Computed values

formula	symmetry	system	method	remark	specific surface energy [J m⁻²]
(110)-oriented Mn3FeAl4 surface	No. 123	-	r2SCAN	-	1.7
(021)-oriented LiNbO3 surface	No. 62	-	r2SCAN	-	0.7
(100)-oriented CaPdAs surface	No. 62	-	r2SCAN	-	1.0
(100)-oriented TbAg8Al4 surface	No. 139	-	r2SCAN	-	1.1
Ca5Al2Si3O14	P1	(001) surface	r2SCAN	-	1.2
Mg2Ni3Si	R-3m	(10-14) surface, no spin	r2SCAN	-	2.0
(001)-oriented Pb4ZrTi3O12 surface	No. 107	-	r2SCAN	-	0.7
ZnBe3Te4	P-43m	(310) surface	r2SCAN	perhaps lowered by a distortion	0.6
K2TeS3	P-3	(11-22) surface	r2SCAN+rVV10	-	0.3
(001)-oriented Ba3SnO4 surface	No. 14	-	r2SCAN	-	0.6
Nd3B2N4	Immm	(110) surface	r2SCAN	-	1.2
(111)-oriented perovskite-type LuRh3B surface	-	-	r2SCAN	-	2.3
(221)-oriented Ni5Al3 surface	No. 65	non-spin-polarized	r2SCAN	-	1.9
(010)-oriented Sc4HfN5 surface	No. 71	-	LDA	-	1.6
(010)-oriented Hf3SnC surface	No. 63	-	r2SCAN	-	1.8
(112)-oriented MgNi2Si2 surface	No. 63	non-spin-polarized	r2SCAN	-	1.3
Fe13Co3	P4/mmm	(211) surface	r2SCAN	-	2.7
YCuTe2	P3m1	(0001) surface	r2SCAN	may be polar	0.3
(0001)-oriented KPt2S3 surface	No. 166	-	r2SCAN+rVV10	-	0.3
Ca2Bi2O5	P21/m	(100) surface	r2SCAN	-	0.2
(001)-oriented Ba2Sn surface	No. 62	-	r2SCAN+rVV10	-	0.6
ZnIn2SnO6	R3	(10-17) surface	r2SCAN	-	1.2
(201)-oriented HfZr5N5 surface	No. 12	-	PBEsol	-	2.1
(010)-oriented Zr2Se surface	No. 58	-	r2SCAN+rVV10	-	1.6